r²SCAN run on vanadium disilicide in P6_222, Br in an interstitial position (Br_{i}), lowest-energy site, Br kicks out Si and occupies its site, Br coordinated by 5 V and 9 Si, host Si displaced off-lattice finished: Br Bader charge = -0.71 e, volume of the Br atom's Bader basin = 17.1 Å3